Relaxed structures from a DFT study of these cases:
- Si2Cl6 adsorbed on a full inhibitor layer of aniline (bound by aniline → C6H6N* + ½ H2; 4.5 per nm²) on bare TiN(100)
- the reaction Si2Cl6 → Si(SiCl3)Cl2* + Cl* at a full inhibitor layer of aniline (bound by aniline → C6H6N* + ½ H2; 4.5 per nm²) on bare TiN(100)
- the reaction [C6H6N]* + Si2Cl6 → Cl* + [C6H6N]Si(SiCl3)Cl2 at a full inhibitor layer of aniline (bound by aniline → C6H6N* + ½ H2; 4.5 per nm²) on bare TiN(100)
- the reaction Si2Cl6 → SiCl3* + SiCl3* at a full inhibitor layer of aniline (bound by aniline → C6H6N* + ½ H2; 4.5 per nm²) on bare TiN(100)
- Si2Cl6 adsorbed on a full inhibitor layer of aniline (bound by aniline → C6H6N* + ½ H2; 4.5 per nm²), less one molecule per cell, on bare TiN(100)
- the reaction Si2Cl6 → Si(SiCl3)Cl2* + Cl* at a full inhibitor layer of aniline (bound by aniline → C6H6N* + ½ H2; 4.5 per nm²), less one molecule per cell, on bare TiN(100)
- the reaction [C6H5N]H* + Si2Cl6 → [C6H5N]Si(SiCl3)Cl2* + HCl at a full inhibitor layer of aniline (bound by aniline → C6H6N* + ½ H2; 4.5 per nm²), less one molecule per cell, on bare TiN(100)

They can include metastable forms and reference structures, such as a clean host or a free molecule. Learned potentials proposed many of the starting structures, and made any amorphous part.

A slab (C48Cl6H48N88Si2Ti80), relaxed in r2SCAN+rVV10 with the first 80 atoms held:
272
Lattice="13.3585 0 0 0 13.3585 0 0 0 30" pbc="T T F"
N 0 0 6
N 6.679 0 6
Ti 4.676 0.668 6
Ti 11.355 0.668 6
N 2.672 1.336 6
N 9.351 1.336 6
Ti 0.668 2.004 6
Ti 7.347 2.004 6
N 5.343 2.672 6
N 12.023 2.672 6
Ti 3.34 3.34 6
Ti 10.019 3.34 6
N 1.336 4.008 6
N 8.015 4.008 6
Ti 6.011 4.676 6
Ti 12.691 4.676 6
N 4.008 5.343 6
N 10.687 5.343 6
Ti 2.004 6.011 6
Ti 8.683 6.011 6
N 0 6.679 6
N 6.679 6.679 6
Ti 4.676 7.347 6
Ti 11.355 7.347 6
N 2.672 8.015 6
N 9.351 8.015 6
Ti 0.668 8.683 6
Ti 7.347 8.683 6
N 5.343 9.351 6
N 12.023 9.351 6
Ti 3.34 10.019 6
Ti 10.019 10.019 6
N 1.336 10.687 6
N 8.015 10.687 6
Ti 6.011 11.355 6
Ti 12.691 11.355 6
N 4.008 12.023 6
N 10.687 12.023 6
Ti 2.004 12.691 6
Ti 8.683 12.691 6
Ti 0 0 8.112
Ti 6.679 0 8.112
N 4.676 0.668 8.112
N 11.355 0.668 8.112
Ti 2.672 1.336 8.112
Ti 9.351 1.336 8.112
N 0.668 2.004 8.112
N 7.347 2.004 8.112
Ti 5.343 2.672 8.112
Ti 12.023 2.672 8.112
N 3.34 3.34 8.112
N 10.019 3.34 8.112
Ti 1.336 4.008 8.112
Ti 8.015 4.008 8.112
N 6.011 4.676 8.112
N 12.691 4.676 8.112
Ti 4.008 5.343 8.112
Ti 10.687 5.343 8.112
N 2.004 6.011 8.112
N 8.683 6.011 8.112
Ti 0 6.679 8.112
Ti 6.679 6.679 8.112
N 4.676 7.347 8.112
N 11.355 7.347 8.112
Ti 2.672 8.015 8.112
Ti 9.351 8.015 8.112
N 0.668 8.683 8.112
N 7.347 8.683 8.112
Ti 5.343 9.351 8.112
Ti 12.023 9.351 8.112
N 3.34 10.019 8.112
N 10.019 10.019 8.112
Ti 1.336 10.687 8.112
Ti 8.015 10.687 8.112
N 6.011 11.355 8.112
N 12.691 11.355 8.112
Ti 4.008 12.023 8.112
Ti 10.687 12.023 8.112
N 2.004 12.691 8.112
N 8.683 12.691 8.112
Ti 4.699 0.651 10.223
Ti 11.379 0.651 10.222
N 2.678 1.329 10.238
N 9.357 1.329 10.238
Ti 0.67 2.002 10.232
Ti 7.349 2.003 10.231
N 5.338 2.678 10.242
N 12.017 2.678 10.243
Ti 3.31 3.354 10.223
Ti 9.99 3.355 10.223
Ti 6.057 4.687 10.231
Ti 12.735 4.686 10.23
N 4.008 5.343 10.248
N 10.687 5.343 10.25
Ti 1.96 6.003 10.22
Ti 8.639 6.003 10.222
Ti 4.701 7.33 10.221
Ti 11.379 7.329 10.222
N 2.679 8.008 10.237
N 9.358 8.008 10.238
Ti 0.67 8.683 10.229
Ti 7.349 8.682 10.231
N 5.338 9.357 10.242
N 12.017 9.357 10.242
Ti 3.312 10.035 10.221
Ti 9.991 10.034 10.222
Ti 6.056 11.367 10.229
Ti 12.736 11.367 10.229
N 4.007 12.023 10.249
N 10.687 12.022 10.248
Ti 1.96 12.684 10.221
Ti 8.64 12.683 10.221
N 6.676 0.007 10.259
N 13.356 0.007 10.259
N 1.338 4.001 10.256
N 8.018 4.001 10.256
N 6.677 6.686 10.26
N 13.356 6.686 10.258
N 1.339 10.681 10.254
N 8.018 10.68 10.255
Ti 2.661 1.341 12.227
Ti 9.343 1.341 12.225
Ti 5.351 2.663 12.224
Ti 12.03 2.663 12.225
Ti 4 5.345 12.238
Ti 10.681 5.346 12.24
Ti 2.666 8.021 12.221
Ti 9.344 8.022 12.224
Ti 5.351 9.342 12.224
Ti 12.032 9.341 12.223
Ti 4.002 12.025 12.238
Ti 10.68 12.023 12.238
N 4.646 0.669 12.328
N 11.324 0.668 12.327
N 0.669 2.004 12.334
N 7.35 2.006 12.33
N 3.36 3.333 12.336
N 10.04 3.332 12.337
N 6.006 4.678 12.344
N 12.683 4.679 12.345
N 2.016 6.016 12.324
N 8.694 6.016 12.327
N 4.646 7.348 12.326
N 11.326 7.347 12.328
N 0.673 8.687 12.326
N 7.35 8.686 12.333
N 3.362 10.01 12.334
N 10.041 10.01 12.336
N 6.004 11.359 12.34
N 12.685 11.358 12.337
N 2.014 12.696 12.325
N 8.694 12.696 12.324
Ti 1.368 4.003 12.533
Ti 8.05 4.002 12.537
Ti 6.649 6.668 12.524
Ti 13.333 6.668 12.515
Ti 1.371 10.681 12.53
Ti 8.048 10.683 12.531
Ti 13.327 13.349 12.524
Ti 6.651 13.351 12.519
H 2.911 1.796 14.412
H 9.602 1.788 14.44
H 2.852 8.424 14.441
H 9.469 8.414 14.443
N 6.596 0.188 14.489
N 13.253 0.16 14.496
N 1.425 4.039 14.5
N 8.118 4.038 14.504
N 6.574 6.849 14.495
N 13.287 6.875 14.48
N 1.446 10.726 14.493
N 8.114 10.74 14.494
H 5.139 4.582 14.618
H 5.176 11.273 14.613
H 11.817 11.251 14.561
H 11.852 4.614 14.682
H 0.497 7.678 14.745
H 0.452 0.959 14.795
H 7.151 0.995 14.771
H 1.022 4.914 14.832
H 7.708 4.913 14.828
H 7.132 7.653 14.781
H 1.058 11.613 14.811
H 7.743 11.636 14.808
C 2.485 2.032 15.386
C 9.193 2.049 15.415
C 2.478 8.722 15.418
C 9.098 8.716 15.421
C 5.232 11.823 15.548
C 11.892 11.766 15.514
C 1.758 3.229 15.553
C 8.463 3.245 15.566
C 5.197 5.132 15.552
C 11.885 5.213 15.588
C 5.929 6.336 15.598
C 12.619 6.416 15.591
C 1.785 9.941 15.561
C 8.428 9.947 15.564
C 5.957 13.03 15.594
C 12.625 12.967 15.591
H 3.353 0.29 16.274
H 10.062 0.321 16.331
H 3.322 6.992 16.35
H 9.906 6.968 16.346
C 2.802 1.205 16.453
C 9.513 1.24 16.496
C 2.799 7.927 16.508
C 9.4 7.911 16.507
H 10.861 10.221 16.573
H 4.19 10.315 16.648
H 4.142 3.633 16.651
H 10.791 3.781 16.738
C 4.657 4.583 16.707
C 11.376 11.169 16.656
C 4.698 11.269 16.703
C 6.067 0.319 16.841
C 11.31 4.731 16.756
C 6.037 6.985 16.846
C 12.704 7.129 16.805
H 13.244 8.07 16.822
C 12.758 0.207 16.861
H 13.292 1.147 16.943
H 6.596 1.264 16.894
C 1.399 3.571 16.877
C 8.107 3.608 16.886
H 6.567 7.929 16.9
C 1.459 10.334 16.879
C 8.105 10.343 16.881
H 7.566 4.535 17.044
H 0.943 11.277 17.029
H 7.61 11.296 17.033
H 0.858 4.496 17.05
C 2.431 1.56 17.745
C 9.144 1.614 17.783
C 2.468 8.337 17.794
C 9.067 8.32 17.794
C 1.74 2.754 17.94
C 4.798 5.222 17.934
C 11.412 5.443 17.947
C 11.543 11.758 17.904
C 4.837 11.909 17.93
C 8.451 2.811 17.964
C 5.489 6.431 17.989
C 12.112 6.648 17.956
C 1.801 9.549 17.965
C 8.425 9.546 17.966
C 12.235 12.963 17.992
C 5.521 13.122 17.985
H 2.679 0.915 18.579
H 9.392 0.978 18.623
H 2.734 7.722 18.644
H 9.305 7.69 18.641
H 4.377 4.779 18.829
H 10.945 5.067 18.848
H 11.143 11.278 18.79
H 4.418 11.464 18.825
H 5.63 0.287 18.928
H 1.455 3.052 18.942
H 5.599 6.955 18.932
H 12.191 7.226 18.87
H 12.375 0.083 18.955
H 8.162 3.126 18.962
H 1.539 9.889 18.962
H 8.164 9.887 18.962
Cl 11.714 2.577 20.123
Cl 1.344 5.633 20.237
Cl 1.198 1.759 21.637
Si 12.888 2.924 21.742
Cl 11.814 6.307 21.748
Si 0.145 5.17 21.81
Cl 11.858 2.482 23.441
Cl 1.139 5.529 23.549

A slab (C48Cl6H48N88Si2Ti80), relaxed in r2SCAN+rVV10 with the first 80 atoms held:
272
Lattice="13.3585 0 0 0 13.3585 0 0 0 30" pbc="T T F"
N 0 0 6
N 6.679 0 6
Ti 4.676 0.668 6
Ti 11.355 0.668 6
N 2.672 1.336 6
N 9.351 1.336 6
Ti 0.668 2.004 6
Ti 7.347 2.004 6
N 5.343 2.672 6
N 12.023 2.672 6
Ti 3.34 3.34 6
Ti 10.019 3.34 6
N 1.336 4.008 6
N 8.015 4.008 6
Ti 6.011 4.676 6
Ti 12.691 4.676 6
N 4.008 5.343 6
N 10.687 5.343 6
Ti 2.004 6.011 6
Ti 8.683 6.011 6
N 0 6.679 6
N 6.679 6.679 6
Ti 4.676 7.347 6
Ti 11.355 7.347 6
N 2.672 8.015 6
N 9.351 8.015 6
Ti 0.668 8.683 6
Ti 7.347 8.683 6
N 5.343 9.351 6
N 12.023 9.351 6
Ti 3.34 10.019 6
Ti 10.019 10.019 6
N 1.336 10.687 6
N 8.015 10.687 6
Ti 6.011 11.355 6
Ti 12.691 11.355 6
N 4.008 12.023 6
N 10.687 12.023 6
Ti 2.004 12.691 6
Ti 8.683 12.691 6
Ti 0 0 8.112
Ti 6.679 0 8.112
N 4.676 0.668 8.112
N 11.355 0.668 8.112
Ti 2.672 1.336 8.112
Ti 9.351 1.336 8.112
N 0.668 2.004 8.112
N 7.347 2.004 8.112
Ti 5.343 2.672 8.112
Ti 12.023 2.672 8.112
N 3.34 3.34 8.112
N 10.019 3.34 8.112
Ti 1.336 4.008 8.112
Ti 8.015 4.008 8.112
N 6.011 4.676 8.112
N 12.691 4.676 8.112
Ti 4.008 5.343 8.112
Ti 10.687 5.343 8.112
N 2.004 6.011 8.112
N 8.683 6.011 8.112
Ti 0 6.679 8.112
Ti 6.679 6.679 8.112
N 4.676 7.347 8.112
N 11.355 7.347 8.112
Ti 2.672 8.015 8.112
Ti 9.351 8.015 8.112
N 0.668 8.683 8.112
N 7.347 8.683 8.112
Ti 5.343 9.351 8.112
Ti 12.023 9.351 8.112
N 3.34 10.019 8.112
N 10.019 10.019 8.112
Ti 1.336 10.687 8.112
Ti 8.015 10.687 8.112
N 6.011 11.355 8.112
N 12.691 11.355 8.112
Ti 4.008 12.023 8.112
Ti 10.687 12.023 8.112
N 2.004 12.691 8.112
N 8.683 12.691 8.112
Ti 4.694 0.652 10.226
Ti 11.385 0.681 10.234
N 2.666 1.331 10.246
N 9.356 1.335 10.241
Ti 7.342 1.998 10.227
N 5.333 2.676 10.243
Ti 3.301 3.347 10.233
Ti 10 3.357 10.221
Ti 6.051 4.679 10.23
Ti 12.73 4.669 10.25
N 4.008 5.338 10.241
Ti 1.966 6 10.225
Ti 8.635 6.014 10.229
Ti 4.717 7.322 10.218
Ti 11.38 7.333 10.225
N 2.688 8.007 10.235
N 9.357 8.004 10.234
Ti 0.678 8.683 10.211
Ti 7.356 8.679 10.233
N 5.343 9.358 10.24
N 12.02 9.354 10.225
Ti 3.319 10.038 10.215
Ti 9.987 10.02 10.21
N 1.345 10.687 10.249
Ti 6.058 11.373 10.228
Ti 12.736 11.357 10.223
N 4.009 12.025 10.243
N 10.687 12.027 10.237
Ti 1.962 12.695 10.237
Ti 8.641 12.687 10.213
N 6.675 0.006 10.257
N 13.352 0.006 10.263
Ti 0.649 2.009 10.252
N 12.014 2.682 10.276
N 1.333 4.001 10.267
N 8.015 4.005 10.256
N 10.687 5.346 10.251
N 0 6.681 10.268
N 6.68 6.681 10.261
N 8.018 10.682 10.251
Ti 9.349 1.339 12.228
Ti 5.348 2.651 12.225
Ti 4.013 5.331 12.243
Ti 10.691 5.358 12.228
Ti 2.687 8.021 12.208
Ti 9.323 8.021 12.249
Ti 5.365 9.351 12.224
Ti 12.042 9.35 12.201
Ti 4.002 12.032 12.233
Ti 10.674 12.024 12.211
N 4.65 0.667 12.332
N 11.321 0.654 12.327
Ti 2.641 1.335 12.258
N 0.652 1.981 12.342
N 7.333 1.99 12.31
N 3.353 3.337 12.329
N 10.005 3.357 12.274
N 2.021 6.018 12.329
N 8.684 6.026 12.344
N 11.338 7.349 12.326
N 4.663 7.356 12.314
N 0.695 8.704 12.277
N 7.348 8.69 12.33
N 3.373 10.007 12.327
N 10.053 10.017 12.289
N 12.685 11.341 12.323
N 2.012 12.701 12.334
N 8.7 12.694 12.32
Ti 12.005 2.651 12.416
N 6.009 4.658 12.357
N 12.689 4.713 12.38
N 6.016 11.363 12.351
Ti 13.303 13.318 12.425
Ti 1.348 4.008 12.519
Ti 8.019 3.999 12.546
Ti 0.003 6.716 12.538
Ti 1.392 10.671 12.506
Ti 8.063 10.696 12.499
Ti 6.67 13.348 12.546
Ti 6.636 6.681 12.567
H 9.992 8.581 14.112
H 3.276 1.926 14.207
H 3.803 6.104 14.264
N 1.558 10.814 14.45
H 11.654 10.998 14.428
N 6.687 0.194 14.515
N 1.356 3.818 14.491
N 8.301 3.803 14.482
N 6.459 6.74 14.525
N 0.101 7.286 14.469
N 8.273 10.638 14.471
H 0.588 8.17 14.569
H 5.37 11.22 14.629
H 1.163 11.733 14.641
N 13.073 13.27 14.649
H 9.303 3.789 14.677
H 7.089 1.094 14.77
Cl 11.618 2.64 14.787
H 5.662 3.325 14.756
H 2.892 8.467 14.804
H 0.697 4.462 14.924
H 12.087 5.084 14.904
H 7.334 7.05 14.948
H 7.875 11.443 14.947
H 0.12 0.782 14.999
C 9.35 8.519 14.99
C 2.665 1.851 15.106
C 4.253 5.941 15.24
C 1.75 2.887 15.405
C 8.606 9.663 15.362
C 11.893 11.31 15.438
C 5.571 6.365 15.504
H 10.18 6.633 15.556
C 2.049 10.294 15.615
C 5.558 11.681 15.592
C 12.54 12.578 15.63
C 6.232 3.316 15.684
C 7.609 3.606 15.654
C 13.017 6.856 15.691
C 2.688 9.05 15.7
C 6.244 12.907 15.65
H 3.749 0.132 15.785
C 12.296 5.662 15.797
C 9.602 7.485 15.884
H 2.396 5.252 16.006
C 3.036 0.903 16.052
Cl 9.539 0.359 16.252
C 3.414 5.505 16.255
H 11.215 9.489 16.279
C 11.673 10.451 16.472
C 1.279 2.938 16.739
C 8.233 9.751 16.722
H 4.722 10.056 16.67
H 0.439 8.516 16.828
C 1.902 11.019 16.814
C 5.19 11.023 16.75
H 1.506 12.022 16.752
C 6.495 0.085 16.928
H 4.528 2.836 16.87
C 5.583 3.068 16.879
C 8.282 3.672 16.888
H 9.339 3.908 16.883
C 5.956 6.387 16.862
C 13.252 7.584 16.879
C 3.073 8.545 16.93
H 7.023 1.022 17.005
H 0.592 3.731 17.013
H 11.289 4.286 17.039
C 11.841 5.211 17.021
H 3.58 7.603 16.971
H 6.953 6.728 17.103
H 7.72 10.64 17.064
C 12.591 13.031 17.056
H 13.347 0.446 17.213
C 9.165 7.565 17.197
C 2.56 0.979 17.355
C 3.841 5.471 17.574
C 8.504 8.723 17.606
Si 10.953 0.455 17.705
C 1.698 2.025 17.689
C 12.122 10.732 17.8
C 5.118 5.944 17.867
H 9.355 6.753 17.887
C 2.255 10.491 18.041
C 5.432 11.571 18.003
H 2.89 0.26 18.095
C 6.268 3.127 18.089
C 7.621 3.445 18.083
C 12.813 7.107 18.102
C 2.828 9.229 18.114
C 12.634 11.947 18.076
C 6.08 12.798 18.079
C 12.102 5.912 18.191
Cl 11.419 2.32 18.425
H 3.175 5.125 18.356
H 8.173 8.816 18.634
H 12.077 9.954 18.55
H 1.335 2.125 18.708
H 5.474 5.956 18.891
H 5.127 11.042 18.898
H 2.103 11.081 18.939
H 5.746 2.938 19.019
H 8.173 3.513 19.013
H 13.035 7.676 18.998
H 6.281 13.256 19.04
H 11.753 5.542 19.148
H 3.124 8.796 19.062
H 13.013 12.198 19.059
Cl 9.243 11.151 19.748
Si 10.062 13.01 19.736
Cl 8.605 0.96 20.323
Cl 11.519 13.077 21.183

A slab (C48Cl6H48N88Si2Ti80), relaxed in r2SCAN+rVV10 with the first 80 atoms held:
272
Lattice="13.3585 0 0 0 13.3585 0 0 0 30" pbc="T T F"
N 0 0 6
N 6.679 0 6
Ti 4.676 0.668 6
Ti 11.355 0.668 6
N 2.672 1.336 6
N 9.351 1.336 6
Ti 0.668 2.004 6
Ti 7.347 2.004 6
N 5.343 2.672 6
N 12.023 2.672 6
Ti 3.34 3.34 6
Ti 10.019 3.34 6
N 1.336 4.008 6
N 8.015 4.008 6
Ti 6.011 4.676 6
Ti 12.691 4.676 6
N 4.008 5.343 6
N 10.687 5.343 6
Ti 2.004 6.011 6
Ti 8.683 6.011 6
N 0 6.679 6
N 6.679 6.679 6
Ti 4.676 7.347 6
Ti 11.355 7.347 6
N 2.672 8.015 6
N 9.351 8.015 6
Ti 0.668 8.683 6
Ti 7.347 8.683 6
N 5.343 9.351 6
N 12.023 9.351 6
Ti 3.34 10.019 6
Ti 10.019 10.019 6
N 1.336 10.687 6
N 8.015 10.687 6
Ti 6.011 11.355 6
Ti 12.691 11.355 6
N 4.008 12.023 6
N 10.687 12.023 6
Ti 2.004 12.691 6
Ti 8.683 12.691 6
Ti 0 0 8.112
Ti 6.679 0 8.112
N 4.676 0.668 8.112
N 11.355 0.668 8.112
Ti 2.672 1.336 8.112
Ti 9.351 1.336 8.112
N 0.668 2.004 8.112
N 7.347 2.004 8.112
Ti 5.343 2.672 8.112
Ti 12.023 2.672 8.112
N 3.34 3.34 8.112
N 10.019 3.34 8.112
Ti 1.336 4.008 8.112
Ti 8.015 4.008 8.112
N 6.011 4.676 8.112
N 12.691 4.676 8.112
Ti 4.008 5.343 8.112
Ti 10.687 5.343 8.112
N 2.004 6.011 8.112
N 8.683 6.011 8.112
Ti 0 6.679 8.112
Ti 6.679 6.679 8.112
N 4.676 7.347 8.112
N 11.355 7.347 8.112
Ti 2.672 8.015 8.112
Ti 9.351 8.015 8.112
N 0.668 8.683 8.112
N 7.347 8.683 8.112
Ti 5.343 9.351 8.112
Ti 12.023 9.351 8.112
N 3.34 10.019 8.112
N 10.019 10.019 8.112
Ti 1.336 10.687 8.112
Ti 8.015 10.687 8.112
N 6.011 11.355 8.112
N 12.691 11.355 8.112
Ti 4.008 12.023 8.112
Ti 10.687 12.023 8.112
N 2.004 12.691 8.112
N 8.683 12.691 8.112
Ti 4.693 0.652 10.226
Ti 11.385 0.681 10.234
N 2.666 1.331 10.246
N 9.356 1.334 10.243
Ti 7.343 1.998 10.227
N 5.334 2.676 10.242
Ti 3.302 3.347 10.233
Ti 10.001 3.357 10.221
Ti 6.051 4.679 10.229
Ti 12.73 4.67 10.249
N 4.008 5.337 10.241
Ti 1.966 6 10.225
Ti 8.636 6.014 10.229
Ti 4.716 7.322 10.218
Ti 11.38 7.334 10.226
N 2.688 8.007 10.234
N 9.357 8.004 10.234
Ti 0.678 8.683 10.212
Ti 7.356 8.679 10.233
N 5.344 9.358 10.24
N 12.021 9.354 10.225
Ti 3.319 10.037 10.215
Ti 9.988 10.02 10.211
N 1.345 10.687 10.248
Ti 6.057 11.373 10.228
Ti 12.736 11.358 10.223
N 4.009 12.024 10.243
N 10.688 12.027 10.237
Ti 1.962 12.696 10.237
Ti 8.642 12.686 10.213
N 6.675 0.006 10.257
N 13.353 0.006 10.263
Ti 0.649 2.009 10.252
N 12.015 2.683 10.275
N 1.333 4.001 10.266
N 8.015 4.005 10.255
N 10.687 5.346 10.251
N 0 6.681 10.268
N 6.68 6.681 10.261
N 8.018 10.682 10.252
Ti 9.351 1.338 12.231
Ti 5.348 2.652 12.224
Ti 4.013 5.331 12.242
Ti 10.69 5.358 12.229
Ti 2.686 8.021 12.207
Ti 9.323 8.021 12.249
Ti 5.364 9.351 12.224
Ti 12.044 9.35 12.201
Ti 4.005 12.033 12.233
Ti 10.673 12.023 12.21
N 4.651 0.667 12.332
N 11.322 0.654 12.329
Ti 2.641 1.334 12.258
N 0.653 1.982 12.342
N 7.334 1.991 12.307
N 3.354 3.337 12.329
N 10.006 3.357 12.275
N 2.022 6.018 12.327
N 8.684 6.026 12.345
N 11.339 7.349 12.328
N 4.664 7.355 12.315
N 0.695 8.704 12.278
N 7.348 8.689 12.329
N 3.373 10.007 12.326
N 10.053 10.017 12.29
N 12.686 11.341 12.323
N 2.012 12.701 12.334
N 8.701 12.693 12.319
Ti 12.006 2.655 12.416
N 6.009 4.657 12.356
N 12.69 4.713 12.38
N 6.016 11.363 12.353
Ti 13.302 13.319 12.424
Ti 1.35 4.007 12.518
Ti 8.019 3.997 12.546
Ti 0.003 6.716 12.541
Ti 1.394 10.673 12.503
Ti 8.061 10.695 12.499
Ti 6.671 13.35 12.542
Ti 6.636 6.68 12.567
H 9.982 8.587 14.114
H 3.272 1.92 14.211
H 3.799 6.101 14.261
N 1.555 10.812 14.449
H 11.661 10.995 14.424
N 6.698 0.214 14.509
N 1.359 3.82 14.49
N 8.297 3.799 14.483
N 6.459 6.729 14.525
N 0.114 7.281 14.47
N 8.26 10.636 14.472
H 0.614 8.159 14.566
H 5.361 11.255 14.642
H 9.298 3.784 14.678
H 1.146 11.721 14.65
N 13.07 13.27 14.651
H 7.109 1.112 14.755
Cl 11.628 2.654 14.787
H 5.657 3.321 14.756
H 2.972 8.508 14.764
H 0.699 4.465 14.922
H 12.069 5.101 14.92
H 7.335 7.034 14.949
H 7.854 11.438 14.947
H 0.115 0.783 15.001
C 9.342 8.521 14.993
C 2.659 1.847 15.108
C 4.249 5.938 15.238
C 1.748 2.888 15.406
C 8.592 9.661 15.364
C 11.895 11.307 15.435
C 5.569 6.356 15.502
H 10.183 6.641 15.56
C 2.058 10.287 15.607
C 5.552 11.723 15.602
C 12.537 12.577 15.63
C 6.225 3.319 15.684
C 7.602 3.609 15.654
C 13.035 6.858 15.697
C 2.737 9.062 15.671
C 6.251 12.941 15.65
H 3.729 0.12 15.789
C 12.295 5.677 15.811
C 9.599 7.489 15.888
H 2.384 5.269 16.003
C 3.02 0.895 16.054
Cl 9.545 0.374 16.215
C 3.403 5.515 16.254
H 11.219 9.484 16.274
C 11.674 10.447 16.468
C 1.274 2.942 16.739
C 8.212 9.745 16.722
H 4.692 10.122 16.693
H 0.497 8.505 16.825
C 1.885 10.984 16.819
C 5.171 11.082 16.766
H 1.46 11.976 16.775
C 6.508 0.127 16.923
H 4.519 2.844 16.87
C 5.574 3.077 16.879
C 8.273 3.68 16.889
H 9.331 3.914 16.883
C 5.952 6.378 16.861
H 3.694 7.636 16.914
C 13.295 7.582 16.881
C 3.139 8.55 16.892
H 7.05 1.056 16.993
H 0.592 3.739 17.011
C 11.841 5.235 17.039
H 11.269 4.323 17.064
H 6.951 6.712 17.102
H 7.689 10.63 17.063
C 12.582 13.03 17.057
H 13.339 0.443 17.216
C 9.161 7.567 17.2
C 2.539 0.972 17.355
C 3.826 5.487 17.574
C 8.489 8.72 17.607
Si 10.943 0.462 17.686
C 1.685 2.025 17.689
C 12.115 10.731 17.799
C 5.108 5.947 17.866
H 9.357 6.758 17.891
C 2.248 10.443 18.037
C 5.416 11.639 18.014
H 2.861 0.249 18.095
C 6.258 3.144 18.09
C 7.61 3.461 18.084
C 12.86 7.114 18.109
C 2.865 9.2 18.088
C 12.622 11.946 18.078
C 6.082 12.857 18.079
C 12.126 5.933 18.206
Cl 11.414 2.325 18.408
H 3.155 5.152 18.356
H 12.069 9.952 18.548
H 8.156 8.811 18.634
H 1.32 2.127 18.706
H 5.463 5.961 18.89
H 2.071 11.009 18.946
H 5.101 11.123 18.913
H 5.734 2.96 19.02
H 8.162 3.534 19.014
H 13.101 7.68 19.003
H 3.175 8.76 19.028
H 6.286 13.322 19.036
H 12.998 12.198 19.061
H 11.779 5.571 19.167
Cl 9.215 11.169 19.729
Si 10.044 13.022 19.716
Cl 8.599 0.981 20.309
Cl 11.502 13.084 21.163
